Crystal  Case  Functional  Remark  Isotropic 51V hyperfine parameter at the most spin-polarized atom in charge state -2 [MHz]
V on Si's site with added H near the interface of nitrided SiO2 on the polar faces of 4H-SiC  3.1 Å into the 4H-SiC from interface 1, the Si face, (0001), of 4H-SiC against nitrided SiO2  HSE06 hybrid DFT  one site in one model; this method missed its lab check  -124.7